Computed values

At the DD-RSH-CAM level, interstitial Cd in NaCl-type CdS (remark: further charges may be stable) shows a transition level above valence band (+2/+1) of 1.56 eV, a transition level below conduction band (+2/+1) of 0.01 eV, a transition level above valence band (+1/0) of 1.57 eV and a transition level below conduction band (+1/0) of 0.00 eV.
According to r²SCAN, a neutral Ca vacancy defect in Ca2CuFeO3S (P4/nmm) (site 2c at 0.25 0.25 0.41, Ca-rich) has a defect formation energy of 4.35 eV.
At the HSE level, LiSb2F7 (Pnma) shows a calculated layer band gap of 5.43 eV.
According to r²SCAN, a (001) slab of base-centered orthorhombic (BCO) TiNi (terminated by TiNi over TiNi) has a surface energy of 2.40 J/m².
According to r²SCAN, a (001) slab of Nb4N5 (I4/m) (terminated by Nb4N5 over Nb4N5) has a surface energy of 1.34 J/m².
According to r2SCAN+rVV10, the (0001) surface of Cs2CeCl6 (P-3m1) (ending in Cs over 3 Cl) has a tensile surface stress averaged over directions of 0.0 N/m.
According to HSE, a (111) slab of ZnSeO4·H2O (C2/c) (terminated by O over O, from the bulk band edges) has an electron affinity of 4.21 eV.
At the HSE level, S on the As site in MgAs4 (P41212) (site 8b at 0.02 0.9 0.13) shows a transition level above valence band (+1/0) of 1.03 eV, a transition level below conduction band (+1/0) of 0.44 eV, a transition level above valence band (0/-1) of 1.34 eV and a transition level below conduction band (0/-1) of 0.13 eV.